{"compound": "tetragonal ZrRhCuSi2", "space_group": "I-4m2", "system": "(100)-oriented surface, 5.6 Å thick layer", "method": "DFT-r2SCAN", "DOS near EF (about ±0.2 eV) [states/eV per atom]": 0.857}
{"compound": "trigonal Sn2GeS3Se3", "space_group": "P3m1", "system": "neutral Sn self-interstitial (Sn(i)), 36-atom host supercell", "method": "r²SCAN+D3(BJ)", "greatest distance moved by any host atom [Å]": 3.288}
{"compound": "trigonal Co5Ni3Ag2", "space_group": "P3m1", "system": "Co-site Rh (Rh(Co)) (site 5 of 5), 20% Rh doping", "method": "PBEsol+SOC", "DOS near EF (about ±0.4 eV) [states/eV per atom]": 1.162, "net spin magnetic moment per cell [μ_B]": 9.495, "largest local magnetic moment (spin contribution) [μ_B]": 1.842, "maximum absolute site-resolved orbital moment m_orb [μ_B]": 0.098}
{"compound": "Sn5Ge7", "space_group": "P3", "system": "Bi substituting for Sn (next to 1 Ge and 3 Sn), 1 in 15", "method": "DFT (LDA)", "remark": "doubtful: it includes the strain energy of another functional's geometry", "energy of substitution [eV]": 0.6}
{"compound": "Ti2CO", "system": "(110)-cut slab, ~8 Å thick", "method": "DFT-PBEsol", "work function φ [eV]": 3.2}
{"compound": "CaYSeS", "space_group": "R3m", "system": "neutral Se vacancy, 28-atom cell", "method": "vdW-DF2", "DOS near EF (about ±0.4 eV) [states/eV per atom]": 0.406}
{"compound": "rhombohedral LiNbO2", "space_group": "R3m", "system": "(11-20)-oriented surface, 7.2 Å thick layer", "method": "DFT-r2SCAN", "calculated Eg^dir [eV]": 0.595}
{"compound": "monoclinic Y2Pt3PdCd2", "space_group": "Cm", "method": "DFT-r2SCAN", "DOS near EF (about ±0.4 eV) [states/eV per atom]": 0.381}
{"compound": "Mg2La3Pt2AuIn", "space_group": "Amm2", "system": "(010) surface, 13.2 Å film", "method": "DFT-r2SCAN", "mean distance to the closest neighbouring atom [Å]": 2.870, "slab thickness between the outermost nuclei [Å]": 12.09, "min. internuclear distance [Å]": 2.753}
{"compound": "orthorhombic AgMnZrS4", "space_group": "Imma", "method": "DFT-HSE06", "remark": "not the ground state; doubtful: it includes the strain energy of another functional's geometry", "ΔHf [eV atom⁻¹]": -1.0}
{"compound": "Mg3Ni5O8", "space_group": "R-3m", "system": "Pt substituting for Ni (site 1 of 3), 1 in 10", "method": "DFT-PBEsol", "remark": "not the ground state; doubtful: the moment doesn't fit the electron count, so bands are partly filled on this k-mesh", "DOS near EF (about ±0.4 eV) [states/eV per atom]": 0.191, "spin polarization ratio near the Fermi energy [%]": -51.50, "net spin magnetic moment per cell [μ_B]": 12.91, "largest local magnetic moment (spin contribution) [μ_B]": 1.556}
{"compound": "TaCrAlC", "space_group": "P63mc", "system": "(10-10) surface, 7.7 Å film", "method": "DFT-r2SCAN", "mean distance to the closest neighbouring atom [Å]": 2.188, "slab thickness between the outermost nuclei [Å]": 6.898, "min. internuclear distance [Å]": 1.938}
{"compound": "delafossite AgInO2", "space_group": "R-3m", "system": "In-site As (As(In)), 1 out of 7", "method": "DFT-r2SCAN", "energy of substitution [eV]": 2.7}
{"compound": "Ir6Al2B", "system": "(111)-cut slab, about 9 Å thick, orientation given in the ordered crystal's axes, with cadmium in place of the outermost aluminum", "method": "MS-PBEl", "DOS near EF (about ±0.2 eV) [states/eV per atom]": 0.801}
{"compound": "beta′-Mg9Si5", "system": "Mg-site Ca (Ca(Mg)) (4-fold site), 1 out of 18", "method": "PET-MAD-S 1.6 (machine-learned potential)", "energy of substitution [eV]": -0.7}
{"compound": "orthorhombic K4Cu2SbBi", "space_group": "Amm2", "method": "mBJ", "hole effective mass mh* harmonically averaged over directions [m_e]": 0.810}